DFT results

Sr$_{2}$Mn$_{2}$O$_{5}$ in Pbam, (010)-plane biaxial strain: +1.5%
functional: MACE-MPA-0 (machine-learned potential)
remark: not the ground state
E$_{strained}$ − E$_{unstrained}$: 2.600 meV atom⁻¹
half-trace of the in-plane stress tensor (compression negative): 2.074 GPa

CdZnSn4O10 in Amm2, +2% biaxial strain in the (010) plane, other dimensions held
functional: MACE-MPA-0 (machine-learned potential)
E$_{strained}$ − E$_{unstrained}$: 9.975 meV atom⁻¹
half-trace of the in-plane stress tensor (compression negative): 5.439 GPa